hydroxylated (101) face of α-cristobalite SiO2 with 4.9 OH nm⁻² present as single silanols, band of the antisymmetric C-H stretch of CH3 bonded to two Al (the lower in wavenumber of 2 such; one mode per cell) at the reacting site after the step O-SiMe3* + Al2Me6 → O-Al2Me5* + SiMe4 (earlier: SiMe3(NMe2) binds at O-H and loses NMe2 as HNMe2), 1.6 nm² cell by GGA-PBEsol (remark: such values missed their lab check in r2SCAN+rVV10; the product may have lower forms) => harm. freq. 3037 cm-1